1. Ga2 In1 Se3 in Cm, monoclinic: DFT (LDA) reciprocal of the direction-averaged inverse hole effective mass 0.147 m₀
2. Al2 Mg2 N8 Si3 Zn1 in Pm, monoclinic: DFT (LDA) reciprocal of the direction-averaged inverse hole effective mass 0.991 m₀, mixing enthalpy with respect to Pm Zn₃Al₂Si₃N₈ and Pm Mg₃Al₂Si₃N₈ -0.809 meV atom⁻¹
3. portlandite CaH₂O₂, isolated sheet, 2 layers: r²SCAN+D3(BJ) reciprocal of the direction-averaged inverse hole effective mass 1.302 m₀
4. Bi1 Sb1 Se2 Te1 in R3m, rhombohedral: r²SCAN+D3(BJ) reciprocal of the direction-averaged inverse hole effective mass 0.120 m₀